compound  symmetry  case  functional  remark  result  experimental value
a free-standing (011) film of 8 cation layers cut from monoclinic (P21/c) Hf0.5Zr0.5O2  -  Hf and Zr in alternate planes, with 5 H2O taken up on each face per 38 Å² cell  one-shot HSE06 on r²SCAN+rVV10 orbitals and geometries  the same calculation in r2SCAN+rVV10 missed its lab check  surface energy σ (mean of both faces, relative to the crystal and free H2O at 0 K) -0.59 J/m²; binding energy per adsorbed H2O relative to the pristine film (negative for favorable binding) -1.003 eV  -
freestanding (100)-oriented monoclinic ZrO2 (P21/c) thin film with a thickness of 3 cation layers  -  bare  one-shot HSE06 on r²SCAN+rVV10 orbitals and geometries  not checked against measurements  surface energy σ (mean of both faces) 1.99 J/m²; energy above the bulk monoclinic (P21/c) polymorph 1146.3 meV per cation  -
slab model of the orthorhombic Pbcn HfO2 (100) surface (free-standing, 6 cation layers)  -  indexed on a 4.9 × 5.7 × 5.2 Å cell, at +3% biaxial strain, bare  r²SCAN+rVV10  not checked against measurements  surface energy σ (mean of both faces, relative to the equally strained crystal) 2.05 J/m²; total energy minus that of the strain-free bulk P21/c structure 830.7 meV per cation; energy of the bulk counterpart under the same strain above the strain-free bulk P21/c phase 158.1 meV per cation; absolute value of the vacuum-level discontinuity across the film 0.00 eV  -
free-standing rs-GaN(110) (bulk space group Fm-3m, thickness of 7 cation layers)  -  bare  one-shot HSE06 on r²SCAN+rVV10 orbitals and geometries  not checked against measurements; unsure, as the film's gap is nearly or fully closed in r2SCAN+rVV10; it may have no barrier to the lower form; only metastable  surface energy σ (mean of both faces) 2.11 J/m²; excess energy over wurtzite bulk (P63mc) 1445.5 meV per cation  -
substrate-free film of 10 cation layers cut parallel to (100) from crystalline TiO2 of the α-PbO2 structure type (Pbcn)  -  indexed on a 4.5 × 5.5 × 4.9 Å cell, bare  one-shot HSE06 on r²SCAN+rVV10 orbitals and geometries  not checked against measurements  surface energy σ (mean of both faces) 1.28 J/m²  -
tantalum metal (Ta)  Im-3m, #229  (4 3 -1) free surface, unreconstructed, vicinal to (110)  LDA on rescaled PBEsol geometries  not checked against measurements  surface energy σ 2.88 J/m²  -
copper (Cu)  Fm-3m, #225  (335) surface plane, unreconstructed, vicinal to (111)  LDA on rescaled PBEsol geometries  not checked against measurements  surface energy σ 1.99 J/m²  Cu (Fm-3m): mean surface energy 1.65 J/m² (solid-vapour)
unsupported slab model of β-Ga2O3(100) built from 6 cation layers of the C2/m crystal  -  indexed on a 12.2 × 3.0 × 5.8 Å cell, 2×1 cell, with 2 HCl taken up on each face per 35 Å² cell  r²SCAN+rVV10  not checked against measurements  surface energy σ (mean of both faces, relative to the crystal and free HCl at 0 K) 0.01 J/m²; energy relative to the bulk β (C2/m) phase and free HCl at 0 K 2.2 meV per cation; binding energy per adsorbed HCl relative to the pristine film (negative for favorable binding) -0.967 eV  -